RPBE run on single Ru adatom on Pb-substituted Cu(100) (Pb in 1/4 of the top layer) (remark: not checked against measurements; the adatom is metastable, as it's lower once it enters or rearranges the surface; it may sink or react before it hops; the added element's arrangement is assumed) finished: ΔE_hop, easy direction = 0.558 eV, energy barrier for the exchange mechanism with a surface atom = 0.221 eV
PBEsol run on single Au adatom on the Mo(110) surface (remark: the same calculation in r2SCAN+rVV10 missed its lab check on barriers) finished: ΔE_hop, easy direction = 0.236 eV
PBEsol run on a single Mo adatom on two layers of pseudomorphic Cu on Ru(0001) (remark: not checked against measurements; the adatom is metastable, as it's lower once it enters or rearranges the surface; functionals disagree on its spin; the added element's arrangement is assumed) finished: ΔE_hop, easy direction = 0.258 eV, energy barrier for the exchange mechanism with a surface atom = 0.246 eV